First-principles data

When the (010) surface of La6NSe3S2 [C2/m] (6.1 Å film) is calculated with r2SCAN, the surface energy γ is 0.94 J m⁻².

We ran r2SCAN on the (010) surface of Ga3NP2 [Imm2] (10.9 Å film) and found that its surface energy γ is 0.90 J m⁻².

We ran HSE06 on the K2Cd3SnP4(010) surface [Cm, No. 8] (4.3 Å thick) (remark: doubtful: it includes the strain energy of another functional's geometry) and found that its surface energy γ is 0.46 J m⁻².

We ran PET-OMat-S (machine-learned potential) on the (11-20) surface of Ga4AlAs3Sb2 [R3m] (8.3 Å film) and found that its surface energy γ is 0.46 J m⁻².

When the (100) surface of CdZn2S3 [Imm2] (5.8 Å film) is calculated with r2SCAN, the surface energy γ is 0.54 J m⁻².

We ran r2SCAN+SOC on the BaYZn2Ge2(11-20) surface [P-3m1, No. 164] (8.5 Å thick) (remark: doubtful: it includes the strain energy of another functional's geometry) and found that its surface energy γ is 0.97 J m⁻².

We ran HSE06 on the Zr3NbN3(010) surface [Cmcm, No. 63] (9.0 Å thick) (remark: doubtful: it includes the strain energy of another functional's geometry) and found that its surface energy γ is 1.61 J m⁻².

We ran r2SCAN+SOC on the Y4BiTe3(100) surface [I4/mmm, No. 139] (15.3 Å thick) (remark: doubtful: it includes the strain energy of another functional's geometry) and found that its surface energy γ is 0.40 J m⁻².

We ran optB88-vdW on the Ge3SiC(010) surface [Cm, No. 8] (3.7 Å thick) (remark: doubtful: it includes the strain energy of another functional's geometry) and found that its surface energy γ is 0.80 J m⁻².

When the Ni2As(111) surface [Fm-3m, No. 225] (9.3 Å thick) is calculated with HSE06 (remark: doubtful: it includes the strain energy of another functional's geometry), the surface energy γ is 0.84 J m⁻².

We ran PET-MAD-S 1.6 (machine-learned potential) on the (110) surface of Pb2SSe [I41/amd] (10.6 Å film) and found that its surface energy γ is 0.49 J m⁻².

When the (100) face of potassium borohydride (KBH4) [P4_2/nmc, No. 137] (4.6 Å thick) is calculated with LDA (remark: doubtful: it includes the strain energy of another functional's geometry), the surface energy γ is 0.25 J m⁻².